Simulation summary

With r2SCAN, we obtain for Li₃RhH₆ (space group #14) a formation energy from the elements of -0.45 eV per atom.
Calculations on AgMgF₃ (space group #167) with HSE06 yield a formation energy from the elements of -2.66 eV per atom.
Calculations on MnInAs (space group #129) with r2SCAN yield a formation energy from the elements of -0.21 eV per atom.
Calculations on Na₂Co₃F₁₂ (space group #1) with r²SCAN+U yield a formation energy from the elements of -2.21 eV per atom.
Calculations on NiMnO₃ (space group #63) with r²SCAN+rVV10 yield a formation energy from the elements of -1.55 eV per atom.
Calculations on U₂V (space group #191) with PBE yield a formation energy from the elements of -0.06 eV per atom.
Calculations on BaPtSi (space group #187) with PBE yield a formation energy from the elements of -0.81 eV per atom.
Calculations on Tl₂CoF₄ (space group #139) with r2SCAN yield a formation energy from the elements of -2.07 eV per atom.